Calculated properties

Q: What does r2SCAN+U give for MgZn2Mn3O8 (P1, #1)?
A: The elastic constant (C45) is -7.2 GPa, the elastic constant (C46) is -1.4 GPa and the elastic constant (C56) is -5.4 GPa.

Q: What does r²SCAN give for V6WMo5 (Immm, #71)?
A: The electrons per atom (filled shells, V 3d) is 3.9, the band centre from the Fermi level (filled shells, V 3d) is -1.60 eV, the electrons per atom (filled shells, W 5d) is 5.0, the band centre from the Fermi level (filled shells, W 5d) is -2.19 eV, the electrons per atom (filled shells, Mo 4d) is 5.4 and the band centre from the Fermi level (filled shells, Mo 4d) is -2.14 eV.